Calculated properties

1. cubic Be4PdZn (F-43m), In at the Zn position, 1 in every 4 substituted: TPSS DOS within ~0.4 eV of EF 0.155 states/eV per atom
2. hexagonal TaMnFe4 (P6_3mc): DFT-r2SCAN DOS within ~0.4 eV of EF 0.463 states/eV per atom, spin polarization around the Fermi energy -0.26 %, largest local spin magnetic moment μ_spin 3.572 μ_B